First-principles data

Within DFT-HSE06, B1 InN is found to have a calculated direct band gap of 1.796 eV. As measured, InN (P63mc) has a band gap of 0.7 eV (approximate). Within DFT-r2SCAN, CuGeO3 [P21/c, monoclinic] (+3% (001) biaxial strain) is found to have a length of lattice vector a of 5.020 Å, a b lattice parameter of 6.935 Å, a length of lattice vector c of 6.151 Å, a D_calc of 5.728 g/cm³, a mean nearest-neighbor separation of 1.840 Å and a shortest center-to-vertex distance in the O coordination polyhedron of 1.792 Å. As measured, unstrained CuGeO3 (Pmma) has a density of 5.11 g/cm³. HgHfS2 [R-3m, rhombohedral] was studied in DFT-PBEsol, where its heat of formation equals -1.17 eV per atom. Within DFT-PBEsol, W2C [P-31m, trigonal] (remark: doubtful: two programs disagree under PBEsol) is found to have a reflectivity at 589 nm of 48.30 %, a k at 589 nm of 2.654 and a k at 193 nm of 2.130. SnCd2La5 [I4/mcm, tetragonal] (-2.4% (001) biaxial strain) was studied in DFT-r2SCAN, where its density of states within about 0.4 eV of the Fermi energy equals 1.248 states/eV per atom, its E_strained − E_unstrained equals 7.652 meV per atom and its average in-plane normal stress (+ tensile, − compressive) equals -1.462 GPa. VFeAu4 [Cmmm] was studied in DFT-r2SCAN (remark: doubtful), where its polycrystalline shear modulus in the Voigt-Reuss-Hill approximation equals 23.77 GPa, its polycrystalline Young's modulus (Hill) equals 67.38 GPa, its highest Γ-point phonon frequency of the simulation cell equals 234.1 1/cm, its isotropic Poisson ratio (VRH) equals 0.417, its isotropic aggregate V_P equals 3.337 km s⁻¹ and its speed of sound (shear waves, polycrystal) equals 1.256 km s⁻¹. Within DFT-PBEsol, Sn2In3Ni6Pd [P-3m1, trigonal] is found to have a D_calc of 9.845 g/cm³, a mean nearest-neighbor separation of 2.587 Å, a length of lattice vector a of 4.327 Å, a length of lattice vector c of 10.82 Å and a first-shell ⟨d⟩ at the In site of 2.821 Å. Within r2SCAN+rVV10+SOC, WO3 [Pbcn] (-1% biaxial strain in the (001) plane) is found to have an average in-plane normal stress (+ tensile, − compressive) of -1.067 GPa.